Computed values

| Crystal | Space group | Functional | Average volume per atom [A^3/atom] |
|---|---|---|---|
| In₂GaAlSbAs₃ | P1, no. 1 | DFT-r2SCAN | 27.0 |